| compound | space group | functional | calculated energy band gap [eV] |
|---|---|---|---|
| Tl3Mn2CrS6 | C2/m | HSE06 hybrid DFT | 0.00 |
| K2Mn(SeO3)2 | R-3m | HSE06 hybrid DFT | 4.77 |
| ordered Mg0.25Hg0.75Te | No. 31 | r2SCAN+rVV10 | 0.45 |
| barium palladium fluoride Ba2PdF6 | No. 64 | HSE06 hybrid DFT | 4.10 |
| lithium strontium ruthenium oxide LiSrRu2O8 | No. 12 | HSE06 hybrid DFT | 0.00 |
| CsVMo2O8 | P-3m1 | HSE06 hybrid DFT | 2.74 |
| lithium copper fluoride Li5CuF8 | No. 166 | HSE06 hybrid DFT | 3.58 |
| cesium thallium cobalt fluoride Cs2TlCoF6 | No. 71 | HSE06 hybrid DFT | 2.65 |